DFT results

r2SCAN on r2SCAN+rVV10 geometries predicts that a surface O atom (bonded to Ir, and to Al of the adsorbate; 0.9 Å above the adsorbate-free surface's top heavy atom) beside reacted AlH3(NMe3) (split into C3H11AlN (on Ir and O) and H (on Ir)) on Ir(111), with a quarter layer of O in fcc hollows (2×2) (coverage 0.98 per nm²) (remark: other products may be lower) has a ground-state Bader charge of O of -1.23 e and a q_Bader(O) with the core hole (hole charge included) of -0.82 e.

HISS predicts that Lu on Hf's site next to a vacancy of O in monoclinic HfO2 in P21/c (on the O site with 3 Hf neighbours at a mean 2.08 Å, net spin 1 μB at charge 0 and 0 μB at charge -1) (remark: the host also self-traps holes; such values missed their lab check) has a PL FWHM (0 K, hole capture, initial charge -1) of 0.49 eV.

LAK on r2SCAN geometries gives an O atom (bonded to 3 Ga at 1.88 to 1.94 Å) in amorphous In-Ga oxide (In:Ga = 1:5) (defect-free, quenched sample 5) (remark: such values missed their lab check; a learned potential made the glass) a NQCC C_Q for ¹⁷O of 5.90 MHz.

HSE06 on r2SCAN geometries predicts that an O atom (bonded to 3 In; 2.88 Å from the defect) at interstitial H (charge -1; as H on metal; nearest metals In at 1.8 Å, In at 3.1 Å, In at 3.4 Å, In at 3.5 Å and In at 3.5 Å) in a-InGaZnO (In:Ga:Zn = 4:1:1) (remark: such values missed their lab check; a learned potential made the glass; usually not the lowest form at this charge) has a NQCC C_Q for ¹⁷O of 5.39 MHz.

ωB97M-V/C-PCM//B3LYP-D4 predicts that the aqueous cleavage of the Ge-O bond of Ge(OGeH3)(OH)2-OGeH3 (a cluster model of GeO2) by H3PO4 (3 further explicit waters, etchant at 1 mol/L, associative path) (remark: this method missed its lab check) has a Gibbs free energy barrier at 25 °C (largest rise from the reactants or any preceding minimum) of 25.1 kJ mol⁻¹ and a log10 k (Eyring, per bond, k in s⁻¹, 25 °C, 1 M etchant) of 8.4.

LAK on r2SCAN geometries gives an O atom (bonded to 1 In and 2 Ga; 2.70 Å from the defect) at an O vacancy with one H 3.9 Å away (charge -1; as H on metal; the missing O was bonded to 2 In and 1 Zn; the metals nearest to the vacant site are Ga at 1.1 Å, Zn at 1.8 Å, Zn at 2.0 Å, In at 3.3 Å and Zn at 3.4 Å) in a-InGaZnO (In:Ga:Zn = 3:1:1) (remark: such values missed their lab check; a learned potential made the glass; it may ionize in a larger cell; metals trap two of the electrons, and in HSE06 such forms are almost never as stable as charge +1) a NQCC C_Q for ¹⁷O of 5.53 MHz.

HSE06 gives Ta on Al's site in wurtzite AlN in P63mc (net spin 2 μB at charge 0 and 3 μB at charge -1) a generalized coordinate change ΔQ, charge states 0/-1 of 2.95 amu^½ Å and a largest atom displacement on changing charge state, 0/-1 of 0.19 Å.

rev-vdW-DF2//r2SCAN+rVV10 predicts that the reaction Hf(NMe2)* + F* + HNMe2(g) → Hf(NMe2)2* + HF(g) at the added Hf atom (originally bonded to 6 F) on HfF4(100) with one added HfF4 unit (surface area of 1.52 nm² per cell) (remark: not checked against measurements) has an energy of reaction for ligand uptake of 1.08 eV.

r2SCAN with HSE06 band edges predicts that a Si substitutional on O (Si_{O}) in alpha-Al2O3 in R-3c (at the chemical-potential limit giving the lowest formation energy, Δμ(Si) = 0 eV, Δμ(O) = -5.51 eV (elemental references)) (remark: an unsure finite-size correction; not checked against measurements) has a ΔE_f(q = +6) with the Fermi energy at the VBM of -13.06 eV.

r2SCAN predicts that an O atom (bonded to 4 Zn; 3.85 Å from the defect) at an O vacancy (charge 0; the missing O was bonded to 1 Ga and 2 Zn; nearest metals Ga at 1.5 Å, Zn at 1.7 Å, Zn at 2.2 Å, Zn at 3.1 Å and Zn at 3.2 Å) in a-InGaZnO (In:Ga:Zn = 1:1:4) (remark: such values missed their lab check; a learned potential made the glass; the sign means little, as η is near 1) has a NQCC C_Q for ¹⁷O of 2.08 MHz and an asymmetry parameter η of the electric field gradient tensor of 0.99.

r2SCAN ΔSCF on r2SCAN+rVV10 geometries gives a C atom (bonded to H, 2 C and Pt; one of 2 alike) of intact adsorbed Pt(MeCp)Me3 on clean Si(100)-p(2×2) with buckled dimers (coverage 0.85 × 10¹⁴ cm⁻²) (remark: not checked against measurements; partly dissociated, with a bond stretched by over 18%; at best metastable, as a reacted form is lower) a core-level C 1s binding-energy shift (relative to C bonded to H, 2 C and Pt in gaseous Pt(MeCp)Me3, a mean over 2 such atoms) of -0.41 eV, an initial-state part of the C 1s shift (relative to C bonded to H, 2 C and Pt in gaseous Pt(MeCp)Me3, a mean over 2 such atoms) of 1.02 eV and a final-state (screening) part of the C 1s shift (relative to C bonded to H, 2 C and Pt in gaseous Pt(MeCp)Me3, a mean over 2 such atoms) of -1.43 eV.

optB86b-vdW on r2SCAN geometries predicts that Na diffusion by exchange with a vacancy in Ni3Si in Pm-3m (Ni-substitutional, in a pair with V_Ni, rich limits at Δμ_i = 0 or zero vacancy formation energy, whichever is reached first, without other compounds) (remark: the same calculation in r2SCAN missed its lab check; an upper bound; diffusion in real samples may be far faster) has a Q with thermal equilibrium vacancies (Ni-rich limit) of 2.28 eV and a Q with thermal equilibrium vacancies (Si-rich limit) of 1.67 eV.

r2SCAN+rVV10 gives monoclinic (P21/c) Hf0.5Zr0.5O2 with Se on 3.12% of the anion sites (stress-free, one quasi-random Hf16Zr16O62Se2 cell) an average bond length l_av of Se of 2.638 Å.

ωB97M-V//ωB97X-D3(BJ) gives the gas-phase dissociation WCl5(py)⁺ → WCl5⁺ + pyridine (py: pyridine) (remark: not checked against measurements; far from the other functionals) a D(0 K) of 2.07 eV.

rev-vdW-DF2 predicts that the band of the bend of OH bonded to Si (mixed with the antisymmetric Si-O stretch of OH bonded to Si; 6 modes per cell) at the reacting site before the step O-H* + HfCl4 → O-HfCl3* + HCl on α-quartz SiO2(0001) with 9.7 geminal silanols per nm² (1.4 nm² cell) (remark: not checked against measurements) has an IR intensity per cell from the dynamic dipole normal to the surface of 36 km/mol.

RPBE-D3//r2SCAN+rVV10 gives SiH2Cl2 on a clean Ge(111) slab with a (2×2) adatom–rest-atom structure (coverage 0.60 per nm², reacted: split into SiH2Cl (on Ge) and Cl (on Ge), 1 Si-Cl bond opened) (remark: the same calculation in r2SCAN+rVV10 missed its lab check; other products may be lower) a reactive adsorption energy relative to the gas-phase molecule (negative = exothermic) of -0.95 eV.